Relaxed structures from a DFT study of an As dangling bond (backed by two Ga) near the interface of Al2O3 on As-terminated GaAs(001)

They can include metastable forms and reference structures, such as a clean host or a free molecule. Learned potentials proposed many of the starting structures, and made any amorphous part.

A reaction's end (Al56As56Ga48H6NO78, net moment 1 μB), relaxed in HSE06:
245
Lattice="11.3358 0 0 0 11.3358 0 -0.0883 -0.3394 31.3893" pbc="T T T"
As 9.622 3.445 0.03
As 3.624 3.511 0.264
As 1.105 6.492 0.274
As 7.541 7.302 0.321
As 0.862 0.383 0.39
H 0.039 5.438 0.522
As 10.329 10.018 0.555
As 4.856 10.133 0.744
As 6.552 0.56 0.932
Ga 8.571 5.256 1.385
Ga 11.157 2.504 1.62
Ga 2.699 5.249 1.699
Ga 5.37 2.659 1.752
Ga 0.027 8.041 1.805
Ga 5.887 8.144 1.882
Ga 2.75 10.99 1.889
Ga 8.569 10.913 2.086
As 7.072 3.94 3.002
As 9.829 6.648 3.117
As 4.228 6.706 3.061
As 1.312 3.821 3.159
As 1.43 9.452 3.249
As 4.12 1.136 3.282
As 9.936 1.135 3.297
As 7.135 9.506 3.454
Ga 5.643 5.283 4.503
Ga 8.399 2.533 4.581
Ga 11.26 5.264 4.561
Ga 2.852 8.035 4.626
Ga -0.008 10.934 4.636
Ga 2.702 2.503 4.688
Ga 8.537 8.003 4.72
Ga 5.594 11.002 4.664
As 7.045 1.07 6.037
As 4.224 3.897 6.007
As 9.845 3.887 6.031
As 1.38 6.644 6.016
As 4.205 9.52 6.042
As 1.367 1.01 6.087
As 7.021 6.635 6.052
As 9.929 9.502 6.062
Ga 11.254 2.438 7.444
Ga 5.611 2.461 7.449
Ga 5.628 8.101 7.447
Ga 8.468 10.935 7.438
Ga 2.801 5.266 7.458
Ga 8.444 5.254 7.487
Ga 0.001 8.083 7.465
Ga 2.796 10.926 7.489
As 4.23 1.013 8.885
As 9.87 1.014 8.877
As 1.37 3.831 8.859
As 7.03 3.837 8.896
As 4.208 6.694 8.876
As 9.883 6.681 8.875
As 1.389 9.496 8.901
As 7.053 9.505 8.864
Ga 2.79 2.422 10.289
Ga 8.446 2.412 10.302
Ga 5.627 5.278 10.288
Ga 11.296 5.25 10.281
Ga 2.794 8.081 10.322
Ga 8.448 8.073 10.303
Ga 5.648 10.915 10.305
Ga 11.292 10.924 10.29
As 1.397 0.983 11.706
As 7.067 0.988 11.737
As 4.199 3.882 11.69
As 9.84 3.871 11.7
As 1.375 6.64 11.726
As 4.234 9.477 11.724
As 9.852 9.507 11.695
As 7.044 6.641 11.757
Ga 11.27 2.432 13.034
Ga 5.638 2.475 13.063
Ga 11.242 8.058 13.08
Ga 2.834 10.901 13.14
Ga 8.446 5.231 13.228
Ga 2.814 5.263 13.184
Ga 5.606 8.035 13.173
Ga 8.464 10.88 13.183
As 9.978 0.984 14.485
As 4.273 1.064 14.468
As 1.355 3.785 14.487
As 1.396 9.391 14.462
As 7.028 3.741 14.639
As 9.876 6.705 14.609
As 6.992 9.447 14.588
As 4.228 6.639 14.7
Ga 2.76 2.366 15.889
Ga 0.097 5.296 15.913
Ga 0.112 10.888 15.862
Ga 5.677 11.03 15.948
Ga 8.421 2.141 15.976
Ga 5.511 5.038 16.135
Ga 2.679 8.029 16.062
Ga 8.46 8.138 16.092
H 8.9 4.699 16.279
As 9.81 3.864 17.171
As 9.591 10.023 17.163
As 3.676 10.131 17.181
As 1.832 0.522 17.356
As 7.354 0.592 17.507
As 3.808 3.876 17.532
As 1.352 6.565 17.569
As 6.967 6.674 17.557
H 0.255 7.62 17.657
H 4.277 1.498 17.827
H 5.653 2.253 18.101
N 4.657 2.287 18.348
Al 8.629 5.319 18.719
Al 10.027 9.888 19.485
Al 4.26 10.324 19.547
O 9.749 6.169 19.749
Al 6.381 7.464 19.777
O 10.893 8.395 20.027
O 5.371 0.309 20.122
O 5.082 8.797 20.061
O 8.259 4.348 20.205
O 8.419 10.187 20.185
O 2.581 10.406 20.204
Al 4.462 1.95 20.3
O 2.665 2.051 20.281
O 2.261 7.614 20.27
Al 7.251 0.157 20.386
Al 1.205 9.155 20.428
O 0.065 10.714 20.418
Al 1.468 0.642 20.461
O 5.548 3.418 20.501
O 5.12 6.337 20.497
O 8.235 1.646 20.614
O 0.21 2.015 20.608
O 0.346 4.66 20.61
Al 1.545 5.974 20.622
O 2.846 4.744 20.785
Al 3.947 7.635 20.756
O 7.752 7.796 20.827
Al 7.262 3.134 20.899
Al 1.527 3.321 20.962
Al 9.914 4.806 20.993
Al 9.603 7.476 20.979
Al 4.583 4.783 21.183
Al 9.967 1.705 21.342
Al 7.875 9.273 21.925
O 9.697 3.313 22.132
O 4.425 1.795 22.219
O 9.735 6.104 22.219
O 9.606 8.939 22.207
O 1.065 9.121 22.199
O 7.221 10.95 22.182
O 1.765 0.68 22.302
O 1.332 6.404 22.427
Al 10.932 10.162 22.429
O 10.142 0.437 22.532
O 3.772 7.787 22.485
O 7.022 2.98 22.661
Al 3.454 0.497 22.94
O 1.472 3.491 22.887
O 4.83 4.61 22.89
Al 2.061 7.934 23.007
O 4.161 10.327 22.952
O 6.673 8.566 23.204
Al 4.933 8.89 23.304
Al 5.409 2.677 23.403
Al 8.573 3.11 23.484
Al 1.371 1.851 23.59
Al 1.309 5.125 23.648
Al 7.518 0.278 23.8
Al 9.532 5.984 23.939
O 11.196 10.363 24.22
O 8.652 1.59 24.279
O 6.003 0.985 24.364
O 8.497 4.564 24.417
O 2.801 1.204 24.466
O 8.747 7.436 24.493
Al 10.059 0.447 24.566
O -0.006 1.827 24.634
Al 4.587 5.102 24.611
O 11.11 5.416 24.643
O 2.736 5.661 24.577
O 8.658 10.46 24.6
O 2.045 8.492 24.675
O 4.944 3.361 24.943
Al 6.721 7.717 24.853
O 4.921 8.302 24.967
O 6.277 5.987 25.063
Al 9.114 8.932 25.368
Al 0.78 9.536 25.403
Al 3.465 9.055 25.817
Al 7.494 4.952 25.872
Al 5.611 0.414 25.994
O 4.257 10.639 25.959
Al 2.876 0.583 26.146
O 7.57 8.558 26.294
O 10.733 8.78 26.309
Al 0.004 2.012 26.414
Al 2.704 6.08 26.361
O 1.933 10.375 26.366
O 10.317 0.551 26.518
O 4.111 5.068 26.479
Al 10.831 5.142 26.466
O 9.014 5.654 26.639
Al 4.722 3.421 26.715
O 4.466 1.557 26.839
O 1.733 1.89 26.815
O 6.985 0.107 26.928
O 10.639 3.499 26.974
O 6.539 3.88 26.971
O 1.12 5.66 26.977
O 3.151 7.718 26.97
Al 7.722 8.414 28.013
Al 11.122 8.708 28.121
Al 10.345 0.346 28.281
O 3.751 3.177 28.422
Al 8.848 5.664 28.418
O 7.433 6.75 28.507
Al 6.946 0.163 28.641
Al 1.769 2.39 28.557
O 9.415 8.623 28.634
Al 4.454 1.418 28.74
O 11.234 1.797 28.715
Al 6.799 3.599 28.738
O 10.555 5.513 28.732
O 1.041 7.646 28.707
O 0.205 10.366 28.665
Al 2.963 7.731 28.763
O 8.464 4.042 28.893
Al 1.049 5.765 28.916
O 5.152 -0.218 29.001
O 6.234 1.955 28.996
O 8.814 0.043 29.11
O 2.676 0.913 29.078
Al 10.585 3.561 29.077
O 1.097 3.916 29.144
O 2.912 5.93 29.095
O 7.124 9.561 29.232
O 4.851 7.814 29.288
O 5.648 4.882 29.407
O 2.951 9.452 29.377
Al 3.893 4.509 29.638
Al 1.761 10.771 29.555
Al 6.105 6.587 29.745
Al 4.763 9.567 29.737
Al 8.812 9.765 29.953
H 6.845 0.391 30.867
